Formula, Space group, Case, Method, Remark, Result
m-hafnium oxide, -, "Ca_Hf-Hᵢ complex, charge 0, spin 1/2, about C1 symmetry, nucleus: Ca with 1 H at 2.18 Å and 7 O at 2.21 to 2.48 Å, part of the defect, 2.48 Å from the atom with the most spin", r²SCAN on HSE06 geometries, "this charge is never the stable one; the sign means little, as η is near 1", ⁴³Ca nuclear quadrupole coupling constant -1.45 MHz
w-aluminum nitride, -, "Ca_Al-Li_Al complex, charge 0, spin 1/2, about C1 symmetry, nucleus: Ca with 5 N at 2.21 to 2.89 Å, part of the defect, 2.48 Å from the atom with the most spin", PBEsol on HSE06 geometries, -, ⁴³Ca nuclear quadrupole coupling constant -1.64 MHz; spin-up minus spin-down electron count in the atom's Voronoi cell 0.015 electrons
sapphire (alumina), -, "Ca_Al-Cuᵢ complex, charge -1, spin 1/2, about C3 symmetry, nucleus: Ca with 9 O at 2.04 to 2.80 Å, part of the defect, 2.7 Å from the atom with the most spin", DD-PBE0 on HSE06 geometries, this charge is never the stable one, ⁴³Ca nuclear quadrupole coupling constant -8.89 MHz; spin-up minus spin-down electron count in the atom's Voronoi cell 0.000 electrons
cubic yttrium oxide, Ia3̄, "Ca_Y-Si_Y complex, charge -1, spin 1/2, on the Y site with 6 O at a mean 2.28 Å and the Y site with 6 O at a mean 2.28 Å, about C1 symmetry, nucleus: Ca with 6 O at 2.27 to 2.71 Å, part of the defect, 6.62 Å from the atom with the most spin", HSE, this charge is never the stable one, ⁴³Ca nuclear quadrupole coupling constant 3.96 MHz; η_EFG 0.67; spin-up minus spin-down electron count in the atom's Voronoi cell 0.000 electrons